Compound & Space group & System & Method & Calculated band gap [eV] \\
\hline
Y3C & Immm & (010) slab, 9.9 Å thick layer & HSE06 & 0.00 \\
Y3Au5 & P-62m & - & HSE06 & 0.00 \\
ordered Sn0.5Ge0.5Se0.125S0.125Te0.75 & Cm & - & HSE06 & 0.78 \\
CrSCl & Pmmn & two-dimensional (2D) nanosheet, 2L & HSE12 & 2.45 \\